Computed values

Task: estimate the RPBE//rev-vdW-DF2 result for adsorbed NH2 on Mo(110) with preadsorbed (CH3)3CN at 2.9 per nm² (1.75 nm² surface supercell) (remark: the same calculation in rev-vdW-DF2 missed its lab check on clean surfaces).
Answer: reaction energy of formation from gaseous NH3 and gaseous H2 -0.39 eV

Task: estimate the LAK on r2SCAN geometries result for an O atom (bonded to 2 In and 1 Ga; 2.80 Å from the defect) at interstitial H (charge -1; as H on metal; nearest metals Ga at 1.8 Å, In at 2.0 Å, Ga at 2.9 Å, In at 2.9 Å and In at 3.0 Å) in InGaZnO4 in the amorphous state (remark: such values missed their lab check; a learned potential made the glass; usually not the lowest form at this charge).
Answer: electric quadrupole coupling constant C_Q of the O-17 nucleus 4.76 MHz

Task: estimate the r2SCAN + T-matrix and Boltzmann transport result for an interstitial oxygen atom (O_i) in AlN (charge state +1, 1 unpaired electron, free-carrier scattering neglected, directionally averaged) (remark: this method missed its lab check on dopants that give free carriers; the defect's scattering is probably a little low; leaves out scattering by the defect's spin or reorientation).
Answer: lattice thermal conductivity at 300 K for a defect concentration of 1 × 10¹⁷ cm⁻³ 344 W m⁻¹ K⁻¹, phonon thermal conductivity at 300 K and a defect density of 1 × 10¹⁸ cm⁻³ 339 W m⁻¹ K⁻¹, 300 K lattice thermal conductivity at a defect density of 1E19 cm-3 301 W m⁻¹ K⁻¹, κ_latt(300 K) at a defect concentration of 1×10²⁰ cm⁻³ 185 W m⁻¹ K⁻¹ and κ_lat(300 K) at a defect concentration of 1×10²¹ cm⁻³ 76.6 W m⁻¹ K⁻¹

Q: What does CCSD(T)//ωB97X-D3(BJ) give for gaseous Mn(CO) (name: carbonylmanganese)?
A: The IE_ad is 6.93 eV.

Task: estimate the LAK on r2SCAN geometries result for a Ga atom (bonded to 4 O; 3.93 Å from the defect) at an O vacancy holding one H (charge +1; as H on metal; the missing O was bonded to 2 Ga and 1 Zn; nearest metals Ga at 1.7 Å, Zn at 1.8 Å, Ga at 3.0 Å, Zn at 3.5 Å and Zn at 3.5 Å) in amorphous ternary oxide containing gallium and zinc in a mole ratio of 1 to 5 (remark: such values missed their lab check; a learned potential made the glass; includes a lasting rearrangement of the glass).
Answer: quadrupole interaction constant C_Q of the ⁷¹Ga nucleus 17.4 MHz

Task: estimate the DFT (PBEsol) result for the band of the Si-O stretch of OH bonded to Si (mixed with the motion of the slab's own bonds; bend of OH bonded to Si; 2 modes per cell) at the reacting site after the step O-H* + SiH2I2 → O-SiH2I* + HI on α-cristobalite SiO2(101) with 4.9 single silanols per nm² (1.6 nm² cell) (remark: not checked against measurements; the product may have lower forms).
Answer: per-cell infrared absorption intensity for light polarized normal to the surface 63 km/mol

Q: What does rev-vdW-DF2 on r2SCAN+rVV10 geometries give for Co single atom + 2 V_Se2 (adjacent columns) in free-standing 1H-MoSe2 monolayer (remark: not checked against measurements; assumes that the spin changes freely; leaving the opening costs more)?
A: The cross-layer diffusion barrier starting at the landing site is 1.40 eV and the Eb for penetration through the sheet, from the most stable site is 1.63 eV.

Task: estimate the PBEsol + Boltzmann transport with a constant mean free path result for CsHgBr3 (Pm-3m, No. 221) (crystal structure from r2SCAN) (remark: not checked against measurements; without dispersion, so weakly bound layers or chains may lie too far apart).
Answer: [ρ(B) − ρ(0)]/ρ(0) (orbital, B ⊥ J, mean of three axes, Bλ = 100 T nm) 2.2 %, [ρ(B) − ρ(0)]/ρ(0) (orbital, B ⊥ J, mean of three axes, Bλ = 1000 T nm) 70 %, longitudinal orbital MR (three-axis average, field × mean free path = 100 T nm) 0.19 % and longitudinal orbital MR (three-axis average, field × mean free path = 1000 T nm) 0.90 %